Calculated properties

1. ScTiPbN (scandium titanium lead nitride) (P6_3mc): LDA DOS within ~0.4 eV of EF 0.564 states/eV per atom
2. NaLiBeGeSe4 (I-4), -1% uniaxial strain along [001]: revTPSS average electron effective mass 0.68 m₀